Simulation summary

formula, space group, theory, remark, atomic volume [A^3/atom]
CoNiGaHg, No. 47, PBEsol, -, 13
CaAgZnSi2, No. 119, HSEsol, -, 18
Ni2AuSn2, No. 156, PBEsol, -, 17
GaAl2P3, No. 44, r2SCAN, -, 20
Mg2Mn2Ti, I4/mmm, mBEEF, doubtful, 18
Hf2Ti3NbN6, No. 164, PBEsol, -, 10
Ga3P2As, No. 156, MACE-MPA-0+D3(BJ) (machine-learned potential), -, 21
Na3SbS2Se2, No. 42, r²SCAN+rVV10, -, 24
Mn2InC2, No. 65, PBEsol, not the ground state, 11
InBSb2, R3m, HSE06, -, 24
CoAuIn4, No. 123, PBEsol, -, 21
Ti3Zn2NiInAl2, No. 38, SevenNet-l3i5 (machine-learned potential), -, 16